Calculated properties

[r2SCAN+rVV10 with HSE06 band edges] PbSe (100)/NiBr2 (0001) interface (remark: this method missed its lab check): CBM of PbSe relative to NiBr2 = -0.75 eV
[r2SCAN+rVV10 with HSE06 band edges] Bi2Te2S (0001)/MgAl2Se4 (0001) interface (remark: this method missed its lab check): CBM of Bi2Te2S relative to MgAl2Se4 = -1.83 eV